DFT results

InGaZnO4 in the amorphous state, Ga atom (bonded to 5 O; 3.90 Å from the defect) at an O vacancy (charge 0; the missing O was bonded to 2 Ga and 1 Zn; nearest metals Ga at 1.4 Å, Ga at 1.5 Å, Zn at 2.8 Å, In at 2.9 Å and In at 3.4 Å); r²SCAN (remark: such values missed their lab check; a learned potential made the glass; includes a lasting rearrangement of the glass); ⁷¹Ga quadrupole coupling C_Q (eQV_zz/h) -15.9 MHz; η (EFG) 0.40